Calculated properties

When GaSb (F-43m) with Bi replacing 3.12% of the Sb atoms (5.5×10²⁰ cm⁻³) (without spin-orbit coupling, r2SCAN+rVV10 cell size and shape kept as before doping, periodically spaced neutral dopants) is calculated with r2SCAN (remark: not checked against measurements), the calculated forbidden energy gap of the dopant-free host is 0.506 eV and the calculated doped-supercell band gap (filled to empty bands, sampled k-points) is 0.457 eV. When AlP (F-43m) with C on 6.25% of the P sites (1.5×10²¹ cm⁻³) (periodic array of neutral dopants, at the undoped r2SCAN lattice, no spin-orbit coupling) is calculated with r2SCAN (remark: not checked against measurements), the calculated forbidden energy gap of the dopant-free host is 1.933 eV.